Within rev-vdW-DF2, a bilayer of GaSe-type Ga2SeTe (Te-Ga-Ga-Se from the bottom) on ZrSe2 in AbC BccB stacking (atomic planes listed from the bottom, A/B/C for anions, layers strained to share one in-plane unit cell) (remark: not checked against measurements; rough, as the gap is nearly or fully closed; sensitive to the choice of valence shells) is found to have an energy relative to AbC AbbA stacking of 18.38 meV per unit cell and an interlayer distance between facing atomic planes of 3.293 Å.
a bilayer of GaSe-type Ga2SSe (S-Ga-Ga-Se from the bottom) on ZrS2 in AbC CaaC stacking (atomic planes listed from the bottom, A/B/C for anions, layers strained to share one in-plane unit cell) was studied in optB86b-vdW (remark: not checked against measurements; sensitive to the choice of valence shells), where its energy relative to AbC AbbA stacking equals 76.62 meV per unit cell and its interlayer distance between facing atomic planes equals 3.586 Å.
a parallel bilayer of GaSe-type InS on ZrSe2 in AbC CaaC stacking (atomic planes listed from the bottom, A/B/C for anions, layers strained to share one in-plane unit cell) was studied in HSE06-D3(BJ) on r2SCAN+rVV10 geometries (remark: not checked against measurements; sensitive to the layer spacing, which this method didn't relax), where its energy relative to AbC AbbA stacking equals 129.39 meV per unit cell.
a bilayer of GaSe-type GaInS2 (S-Ga-In-S from the bottom) on SnSe2 midway between AbC AbbA and AbC BccB stacking (atomic planes listed from the bottom, A/B/C for anions, layers strained to share one in-plane unit cell) was studied in HSE06-D3(BJ) on r2SCAN+rVV10 geometries (remark: not checked against measurements; sensitive to the layer spacing, which this method didn't relax), where its energy relative to AbC AbbA stacking equals 26.64 meV per unit cell.